Calculations on a free-standing Hf0.5Zr0.5O2 slab (parent phase: polar orthorhombic Pca21, orientation: (111), cation layers: 6) (polar axis c, Hf and Zr in alternate planes, with 1 × (OH⁻ added on the positive face and H⁺ added on the negative face), doped with 1 Ti for Hf per 45 Å² cell, dopants in the outermost cation layer at the polarization's positive face) with one-shot HSE06 on r²SCAN+rVV10 orbitals and geometries (remark: the same calculation in r2SCAN+rVV10 missed its lab check) yield a Ti segregation energy relative to the film centre (negative if favourable) of -0.416 eV per Ti.
Calculations on the gas-phase reaction (MeCp)PtMe3 + N2H4 → Pt(NH2NH)(CH3)3 + MeCpH (MeCpH: 1-methylcyclopentadiene) with ωB97X-D3(BJ) yield an entropy change of the reaction at 298 K and 1 bar of 20.8 J/(mol K).
Calculations on the gas-phase abstraction Mo(PhEt)2 + CH3 → Mo(cyclo[C(CH2CH2)CHCHCHCHCH])(PhEt) + CH4 (PhEt: ethylbenzene) with ωB97X-D3(BJ) yield a length of the first reactant's carbon–hydrogen bond undergoing reaction of 1.10 angstrom, a first-reactant Mayer bond order for the C–H bond that undergoes reaction of 0.97, a Mo partial charge in the first reactant (Hirshfeld scheme) of 0.24 e and a q_Hirshfeld(C) at the reaction site in the first reactant of -0.12 e.
Calculations on O vacancy close to the Al0.25Ga0.75N(0001)/Al2O3 interface (1.1 Å into the amorphous Al2O3 from interface 2, the N face, (000-1), of Al0.25Ga0.75N against Al2O3, total charge +2, reaction: among the atoms of H in the O vacancy + H on a nearby anion, a step that breaks Al-O, Al-O, O-Al and O-H and forms O-H) with HSE06 (remark: one path at one site in one model; not checked against measurements) yield a reaction energy (negative = exothermic) of -0.34 eV.